Simulation summary

formula, case, functional, remark, passivation reaction energy (negative if exothermic) exchanging atoms with grey As and Si (Fermi level at mid-gap of Si0.75Ge0.25) [eV]
SiO2 on Si0.75Ge0.25(001) with the in-plane lattice parameter of the Si0.75Ge0.25 fixed to that of Si, "Si dangling bond (backed by two Si and one Ge, a model of the Pb1 centre) with As in place of the Si near the interface, located in Si0.75Ge0.25, interface 1 at a distance of 1.0 Å", HISS, one site in one model; not checked against measurements, -1.49